DFT results

At the r2SCAN on PBEsol geometries level, antisite disorder in TaSi2 (P6222) (long-range order parameter 0.50, where 1 is ordered and 0 random) (remark: the lattice partly rebuilt itself on relaxing; a cell changed shape, which a film might not allow) shows an approximate relative contribution of tantalum to the PDOS at EF of 78 % and an approximate relative contribution of silicon to the PDOS at EF of 22 %. At the r2SCAN on PBEsol geometries level, antisite disorder in Al3Ti (I4/mmm) (D022 structure, long-range order parameter 0.00, where 1 is ordered and 0 random) (remark: a cell changed shape, which a film might not allow) shows an approximate relative contribution of titanium to the PDOS at EF of 82 % and an approximate relative contribution of aluminum to the PDOS at EF of 18 %. According to r2SCAN on PBEsol geometries, randomly placed interstitial O atoms in MoSi2 (I4/mmm) (3.2 per 100 lattice sites) has an approximate relative contribution of molybdenum to the PDOS at EF of 80 %, an approximate relative contribution of silicon to the PDOS at EF of 19 % and an approximate relative contribution of oxygen to the PDOS at EF of 1 %. According to r2SCAN on PBEsol geometries, randomly placed Co vacancies in AlCo (Pm-3m) (11.8 per 100 lattice sites, or 24% of the Co sites) has an approximate relative contribution of cobalt to the PDOS at EF of 94 % and an approximate relative contribution of aluminum to the PDOS at EF of 6 %. According to r2SCAN on PBEsol geometries, randomly placed Ge atoms on Si sites in TiSi2 (Fddd) (11.9 per 100 lattice sites, or 18% of the Si sites) has an approximate relative contribution of titanium to the PDOS at EF of 81 %, an approximate relative contribution of silicon to the PDOS at EF of 14 % and an approximate relative contribution of germanium to the PDOS at EF of 5 %. According to r2SCAN on PBEsol geometries, randomly placed P atoms on Ru sites in Ru (P63/mmc) (6.2 per 100 lattice sites) has an approximate relative contribution of ruthenium to the PDOS at EF of 99 % and an approximate relative contribution of phosphorus to the PDOS at EF of 1 %. At the r2SCAN on PBEsol geometries level, randomly placed Ni atoms on Al sites in Al3Ni (Pnma) (6.2 per 100 lattice sites, or 8% of the Al sites) (remark: the lattice partly rebuilt itself on relaxing; a cell changed shape, which a film might not allow) shows an approximate relative contribution of aluminum to the PDOS at EF of 25 % and an approximate relative contribution of nickel to the PDOS at EF of 75 %. According to r2SCAN on PBEsol geometries, randomly placed interstitial N atoms in Ta (Im-3m) (6.0 per 100 lattice sites) has an approximate relative contribution of tantalum to the PDOS at EF of 100 % and an approximate relative contribution of nitrogen to the PDOS at EF of 0.0 %. According to r2SCAN on PBEsol geometries, randomly placed Li vacancies in AlLi (Fd-3m) (6.2 per 100 lattice sites, or 12% of the Li sites) has an approximate relative contribution of lithium to the PDOS at EF of 7 % and an approximate relative contribution of aluminum to the PDOS at EF of 93 %. At the r2SCAN on PBEsol geometries level, structurally amorphous OsAl (melt-quenched) (remark: a learned potential made the glass) shows an approximate fraction of the projected DOS at the Fermi energy on Os atoms of 96 % and an approximate fraction of the projected DOS at the Fermi energy on Al atoms of 4 %. According to r2SCAN on PBEsol geometries, randomly placed H atoms on C sites in TaC (Fm-3m) (2.9 per 100 lattice sites, or 6% of the C sites) has an approximate relative contribution of tantalum to the PDOS at EF of 86 %, an approximate relative contribution of carbon to the PDOS at EF of 14 % and an approximate relative contribution of hydrogen to the PDOS at EF of 0.0 %. According to r2SCAN on PBEsol geometries, randomly placed H atoms on N sites in TiN (Fm-3m) (12.0 per 100 lattice sites, or 24% of the N sites) has an approximate relative contribution of titanium to the PDOS at EF of 93 %, an approximate relative contribution of nitrogen to the PDOS at EF of 7 % and an approximate relative contribution of hydrogen to the PDOS at EF of 0.0 %.